Computed values

the reaction Ru(dmpd)2* → Ru(CH3C(CH)CHC(CH2)CH3)(dmpd)* + H* on Ru(0001) precovered with 0.6 dmpd per nm², 1.59 nm² cell, dmpd: 2,4-dimethylpentadienyl by RPBE//rev-vdW-DF2 (remark: the reactant is unbound in this method, so this means little) → activation barrier from the adsorbed reactant 0.31 eV
conversion of surface-bound Rh(N,N′-dimethylacetamidinato)(CO)2 into Rh(CH3NC(CH3)NCH2)(CO)2* and an adsorbed H atom on a (111) rhodium surface with 10.2 coadsorbed O atoms per nm², 1.57 nm² cell, Me-amd: N,N'-dimethylacetamidinate by optB88-vdW//rev-vdW-DF2 (remark: the same calculation in rev-vdW-DF2 missed its lab check on clean surfaces' barriers) → activation barrier from the adsorbed reactant 0.73 eV
the reaction CH2C(CH2)N* → CH2CN* + CH2* on Al-terminated NiAl(100) by optB88-vdW//rev-vdW-DF2 (remark: the same calculation in rev-vdW-DF2 missed its lab check) → activation barrier from the adsorbed reactant 2.44 eV
cyclo[C(CH3)CH2CH2CHCH]* → MeCpH* + H* on Ir(100), MeCpH: 1-methylcyclopentadiene by RPBE//rev-vdW-DF2 → activation barrier from the adsorbed reactant 0.19 eV
the reaction C2H6* → C2H5* + H* on Mo/Si-terminated tetragonal MoSi2(110) by optB88-vdW//rev-vdW-DF2 (remark: the same calculation in rev-vdW-DF2 missed its lab check) → activation barrier from the adsorbed reactant 0.99 eV, energy of the transition state relative to the gas-phase reactant 0.60 eV
AlH(CH3)F(ads) → AlH(CH3)(ads) + F(ads) on RuAl(110) with mixed Al/Ru termination by r²SCAN+rVV10//rev-vdW-DF2 (remark: the same calculation in rev-vdW-DF2 missed its lab check; the slab's lower magnetic state isn't used; the top lies below the separated reactants or products) → activation barrier from the adsorbed reactant 0.37 eV, energy of the transition state relative to the gas-phase reactant -2.75 eV
dissociation of adsorbed CH3CH2I into adsorbed C2H5 and I on CH2CHCHCH2-precovered Mo(110) (1.8 CH2CHCHCH2 per nm²), slab cell with a surface area of 1.12 nm² by rev-vdW-DF2 (remark: this method missed its lab check on clean surfaces' barriers; the layer has a lower arrangement that the search missed; the saddle is mainly another motion than the bond's breaking; further bonds break past the saddle) → activation barrier from the adsorbed reactant 0.16 eV, reverse activation barrier from the separately adsorbed products 2.26 eV, energy of the transition state less that on the clean surface, both relative to the gas 0.09 eV
reaction H2* → 2 H* on Al-terminated D023-ZrAl3(110) by RPBE//rev-vdW-DF2 (remark: DFT didn't follow the whole path) → activation barrier from the adsorbed reactant 0.65 eV, energy of the transition state relative to the gas-phase reactant 0.66 eV
N(CH3)3 loss from AlH3(N(CH3)3)* to give AlH3* + N(CH3)3* on platinum (111) by rev-vdW-DF2 (remark: this method missed its lab check; the path may rise further; it probably has a faster way to split; only an estimate, as no saddle converged; further bonds break past the saddle) → activation barrier from the adsorbed reactant 0.31 eV, energy of the transition state relative to the gas-phase reactant -0.18 eV
the reaction SiF2CH3* → SiFCH3* + F* on Si/Ti-terminated C54-TiSi2(131) (axes a < b < c) by RPBE//rev-vdW-DF2 (remark: a reactant or product has no intact minimum; further bonds break past the saddle) → activation barrier from the adsorbed reactant 0.01 eV
the reaction SiCl2I2* → SiClI2* + Cl* on Co/Si-terminated CoSi2(110) by optB88-vdW//rev-vdW-DF2 (remark: the same calculation in rev-vdW-DF2 missed its lab check) → activation barrier from the adsorbed reactant 0.57 eV, energy of the transition state relative to the gas-phase reactant -0.51 eV
dissociation of SiBrN(CH3)2* into SiN(CH3)2* and Br* on the Si-terminated HfSi(210) surface (lattice parameters b < c < a) by RPBE//rev-vdW-DF2 → activation barrier from the adsorbed reactant 0.06 eV
the reaction SiH3CH3* → CH3* + SiH3* on Si-terminated TaSi2(10-12) precovered with 17.7 Ta per nm², 1.53 nm² cell by r²SCAN+rVV10//rev-vdW-DF2 (remark: the same calculation in rev-vdW-DF2 missed its lab check on clean surfaces' barriers; it may split as it lands; the layer has a lower arrangement that the search missed; the barrier may be too high, as the path starts above the reactants' lowest state) → activation barrier from the adsorbed reactant 0.87 eV
elementary step CHNH* → CH* + NH* over Al/Cu-terminated η2-CuAl(001) with lattice axes ordered b < c < a by r²SCAN+rVV10//rev-vdW-DF2 (remark: the same calculation in rev-vdW-DF2 missed its lab check) → activation barrier from the adsorbed reactant 1.72 eV
reaction HfCp(NH)Cl2* → HfCp(NH)Cl* + Cl* on Hf/N-terminated HfN(100) by optB88-vdW//rev-vdW-DF2 (remark: the same calculation in rev-vdW-DF2 missed its lab check) → activation barrier from the adsorbed reactant 0.07 eV
the reaction Cu(hfac)(cod)* → Cu(cod)* + hfac* on Al/Cu-terminated θ-CuAl2(101), cod: 1,5-cyclooctadiene, hfac: hexafluoroacetylacetonate by r²SCAN+rVV10//rev-vdW-DF2 (remark: the same calculation in rev-vdW-DF2 missed its lab check; it probably has a faster way to split) → activation barrier from the adsorbed reactant 0.52 eV, energy of the transition state relative to the gas-phase reactant -2.32 eV